Simulation summary

According to PBE+U, FeZrO3 (R3c) has a magnetic moment of 0.00 μB/atom. At the HSE03 level, NaMnO2 (P-1) (-0.5% uniaxial strain along [001]) shows a magnetic moment of 0.00 μB/atom. According to DFT-PBEsol, MnFePtNi5 (Immm) (+2% uniaxial strain along [001]) has a magnetic moment of 1.20 μB/atom. According to DFT-PBE, Co1 Fe2 Ni1 (Pmm2, #25) (shear strain of +2.4% between the [001] and [010] directions) has a magnetic moment of 1.82 μB/atom. According to DFT-r2SCAN, Co4CrSbO8 (C2/m) has a magnetic moment of 0.21 μB/atom. At the DFT-PBEsol level, Co3 Fe1 (P4/mmm, #123) (biaxially strained by +2% in the (001) plane, cell otherwise fixed) shows a magnetic moment of 1.85 μB/atom. According to DFT-PBE, AgFeO2 (Cmcm) (+3% uniaxial strain along [100], other dimensions held) has a magnetic moment of 0.00 μB/atom. According to revTPSS, Co1 Ru3 (Pmm2, #25) has a magnetic moment of 0.15 μB/atom. According to PBE+U, Co3Mn2RuO8 (C2/m) has a magnetic moment of 0.50 μB/atom. At the PBE+D3(BJ) level, VSSe (P-6m2) shows a magnetic moment of 0.25 μB/atom. At the optB86b-vdW level, Al2 Co1 Pt1 (P4/mmm, #123) ((001) biaxial strain, ε = +2%) shows a magnetic moment of 0.17 μB/atom. According to DFT-PBE, Al1 La2 Mn1 O6 (P4/mmm, #123) (4 GPa) (remark: doubtful) has a magnetic moment of 0.40 μB/atom. According to DFT-PBE, O6 Ru1 Sr2 Ti1 (I4/m, #87) (biaxially strained by +2.4% in the (001) plane, cell otherwise fixed) has a magnetic moment of 0.20 μB/atom. At the mBJ level, Bi2 Fe1 O6 Sc1 (R3, #146) ((0001) biaxial strain, ε = +3%) shows a magnetic moment of 0.50 μB/atom. At the AM05 level, Ca1 Fe2 Se4 (I4_1/amd, #141) shows a magnetic moment of 0.00 μB/atom. At the DFT-PBEsol level, Fe2OSe (Cmmm) (-1% biaxial strain in the (001) plane) shows a magnetic moment of 0.00 μB/atom. At the DFT-PBEsol level, Bi1 Gd1 (Fm-3m, #225) ((111) biaxial strain, ε = -1.6%) shows a magnetic moment of 3.49 μB/atom. According to PBE+U, RuIr2NbO8 (Cmm2) has a magnetic moment of 0.05 μB/atom. At the DFT (LDA) level, Fe1 Se1 (R-3m, #166) shows a magnetic moment of 0.00 μB/atom. According to DFT-PBEsol, Ni1 O6 Zn5 (P3m1, #156) (biaxially strained by +2% in the (0001) plane, cell otherwise fixed) has a magnetic moment of 0.17 μB/atom. At the LDA+U level, MnHfO2Br2 (Cmm2) shows a magnetic moment of 0.00 μB/atom. At the DFT-r2SCAN level, In1 Mn1 O3 (R3, #146) (4 GPa) shows a magnetic moment of 0.20 μB/atom. According to DFT-PBE, Cr1 Ni1 O4 (Cmcm, #63) has a magnetic moment of 0.33 μB/atom. At the DFT-PBEsol level, MoFe2Al (I4/mmm) (+2.25% biaxial strain in the (001) plane, other dimensions held) shows a magnetic moment of 0.00 μB/atom. At the DFT-PBE level, Mg1 Mn2 Se4 (Fd-3m, #227) shows a magnetic moment of 0.63 μB/atom. At the DFT-PBE level, NiAs-type CrTe (remark: not the ground state) shows a magnetic moment of 0.00 μB/atom. In the lab, CrTe (P63/mmc) shows a saturation moment per atom of 1.25 μB. At the DFT-r2SCAN level, Ni1 O3 Te1 (Pnma, #62) shows a magnetic moment of 0.00 μB/atom. According to DFT-PBEsol, Cr1 Hg1 Os1 Zn1 (P4mm, #99) (8 GPa) has a magnetic moment of 0.76 μB/atom. At the revPBE level, GdLaRu4Si4 (Cmmm) (+1% biaxial strain in the (010) plane) shows a magnetic moment of 0.72 μB/atom. At the DFT-PBE level, α-CoSO4 (4.5 GPa) shows a magnetic moment of 0.50 μB/atom. At the r²SCAN+rVV10 level, a two-dimensional structure of Se1 Te1 V1 (uniaxial strain of +3% parallel to the shortest primitive vector, no Poisson relaxation) shows a magnetic moment of 0.33 μB/atom. According to DFT (LDA), Co1 I1 Ni1 P1 (P3m1, #156) (using the CoNiPBr cell parameters) has a magnetic moment of 0.38 μB/atom.